First-principles data

Q: What does PBEsol on HSE06 geometries give for Ru_Sn in tetragonal rutile SnO2 (charge 0, S = 1, approximately D2h symmetry)?
A: The net unpaired spin on all oxygen atoms combined is 0.60 electrons, the net unpaired spin on all ruthenium atoms combined is 1.41 electrons and the net unpaired spin on all tin atoms combined is -0.01 electrons.

Task: estimate the PBEsol result for random substitution of tungsten by zirconium in W [Im-3m] (12.0 defects per 100 lattice sites).
Answer: g(EF), electronic density of states per atom at the Fermi level 0.41 states/(eV atom)

Q: What does rev-vdW-DF2 give for the reaction Ru(acac)2(CO)2* → Ru(CH3C(O)CHC(CH2)O)(acac)(CO)2* + H* on Al/Ru-terminated RuAl(110) (acac: acetylacetonate) (remark: this method puts whole depositions too far uphill)?
A: The ΔEr (each adsorbed species calculated separately) is -1.20 eV.

Task: estimate the HSE06 result for Ca_Al–V_Al in sapphire (Al2O3) (charge -3, spin 1/2, about C1 symmetry, nucleus: O with 3 Al at 1.79 to 1.91 Å, 2.2 Å from the atom with the most spin).
Answer: net p-electron spin within the atom's projector augmented-wave sphere 0.205 electrons

Task: estimate the DD-PBE0 on HSE06 geometries result for Zn on Ga's site next to interstitial Li in beta-Ga2O3 [C2/m] (charge +2, spin 1, on the Ga site with 4 O at a mean 1.84 Å, about Cs symmetry, nucleus: Ga with 6 O at 1.92 to 2.06 Å, 2.02 Å from the atom with the most spin, mean of 2 alike).
Answer: CQ(⁶⁹Ga) 12.1 MHz and site spin magnetisation (Voronoi-cell integration) -0.006 electrons

Q: What does rev-vdW-DF2 give for the reaction Hf(CH3)2Cp2(g) + 4 SiH3Cl(g) → HfSi(s) + 2 SiCl2(g) + 6 C2H4(g) + SiH4(g) (remark: this method missed its lab check, putting depositions too far uphill)?
A: The E_elec(products) − E_elec(reactants) is 3.98 eV, the Gibbs reaction energy at 200 °C, all gases at 1 bar each is 1.15 eV, the Gibbs reaction energy at 300 °C, all gases at 1 bar each is 0.50 eV and the Gibbs reaction energy at 400 °C, all gases at 1 bar each is -0.12 eV.

Task: estimate the PBEsol on r²SCAN+rVV10 geometries result for LaLuO3 (perovskite) ((111) film at 0% biaxial strain, space group Pnma, pseudocubic axes a ≤ b ≤ c) (remark: this method missed its lab check).
Answer: clamped-ion permittivity ε∞,a 4.71, ε∞ (E ∥ b) 4.71 and high-frequency dielectric constant along c 4.53

Task: estimate the rev-vdW-DF2//r²SCAN+rVV10 result for the reaction NH2(surface) + HBr(g) → Br(surface) + NH3(g) on GaN(10-10) with one NH2 on each top Ga and one H on each top N, after 2.0 NH2 per nm² are replaced by Br (0.99 nm² surface cell) (remark: not checked against measurements).
Answer: average ΔE of reaction over the coverage range from zero to the present coverage -1.13 eV and average reaction energy from 1.0 per nm² to this coverage -1.12 eV